InGaAl6P4As4 in Imm2, No. 44 by DFT (LDA) (remark: doubtful: it includes the strain energy of another functional's geometry) => excess enthalpy over a mechanical mixture of Amm2 InAl3P2As2 and Amm2 GaAl3P2As2 1.683 meV/atom